Simulation summary

Ca₂YW₂O₈(AsO₄) in I4₁/a, #88, (103) face, Ca₂YO₂ termination above O, from the bulk band edges by r2SCAN -> conduction band minimum below the vacuum level 2.03 eV
BaBi₃(110) surface in Pm3̄m, #221, half a layer of Bi termination above BaBi by r²SCAN+rVV10 -> E_surf 0.49 J m⁻²
Sr₂CaO₃ in P3̄m1, #164, La_Ca by r²SCAN with HSE06 band edges -> (0/+1) level relative to the valence band maximum 4.84 eV, (0/+1) level's depth below the conduction band minimum 0.03 eV
Bi₆Ti₃TeO₁₈ in P1, #1, N_O, site 1a at 0.39 0.36 0.41 by r²SCAN with HSE06 band edges -> ZPL (e⁻ capture at q = 0) 2.28 eV, d_FC (electron capture, initial charge state 0) 1.11 eV, mean phonon energy of the q → q − 1 electron-capture transition with q = 0 54 meV, lower bound on the electron–phonon coupling strength (Huang–Rhys S) for electron capture at defect charge 0 20.5, classical NMP barrier (e⁻ capture, initial charge state 0) 0.31 eV, PL band maximum ħω_max for radiative capture of a CBM electron in charge state 0 1.17 eV
C₇H₆NNaO₃S₂(001) surface in P2₁2₁2₁, #19, H termination above CH, from the bulk band edges by r²SCAN+rVV10 -> conduction band minimum below the vacuum level 2.55 eV
tetragonal double perovskite Ba₂YTaO₆, Y_Ba by r²SCAN with HSE06 band edges (remark: further charges may be stable) -> (0/+1) level relative to the valence band maximum 4.66 eV, (0/+1) level's depth below the conduction band minimum 0.41 eV
La₂Pd₄GaSi₃(100) surface in P4̄m2, #115, LaPd₂GaSi termination above LaPd₂Si₂ by r2SCAN -> E_vac − E_F 3.96 eV
tetragonal Zn₂TiO₄, Cl_O, site 8d at 0.02 0.26 0.25 by r²SCAN with HSE06 band edges (remark: further charges may be stable) -> (0/+1) level relative to the valence band maximum 3.53 eV, (0/+1) level's depth below the conduction band minimum 0.63 eV
K2NiF4-type Rb₂MgF₄(001) surface in I4/mmm, #139, RbF termination above MgF₂ by r2SCAN -> displacement of surface fluorine atoms away from the middle of the slab -0.01 Å, displacement of surface rubidium atoms away from the middle of the slab 0.00 Å
CaZrO₃(101̄4) surface in R3̄c, #167, O termination above CaZrO, from the bulk band edges by r2SCAN -> conduction band minimum below the vacuum level 1.97 eV
CHKN₂(001) surface in P2₁2₁2₁, #19, H (out of CNH) termination above N, KC, N, K, N, CN (out of CNH) and H, from the bulk band edges by HSE06 -> VBM depth below vacuum 5.48 eV
ordered In₀.₅Ga₀.₅N in I4̄2d, #122, C_N by r²SCAN with HSE06 band edges -> no-phonon line energy for hole trapping by the defect in charge state -1 0.98 eV, Franck–Condon shift for hole capture at charge -1 0.24 eV, average phonon energy for hole capture in charge state -1 43 meV, lower limit of the Huang-Rhys parameter for hole capture at q = -1 5.6, classical barrier ΔE_b for non-radiative hole capture in the -1 charge state 0.57 eV, vertical emission energy for radiative hole capture by the -1 state 0.74 eV